Computed values

1. sapphire (aluminum(III) oxide), vacancy–Ge complex (V(O)–Ge(Al)), charge 0, spin 1/2, about C1 symmetry, nucleus: Al with 5 O at 1.82 to 1.98 Å, 3.18 Å from the atom with the most spin: DD-PBE0 on HSE06 geometries quadrupole coupling eQVzz/h of ²⁷Al 3.96 MHz, net spin on the atom (in its Voronoi cell) 0.107 electrons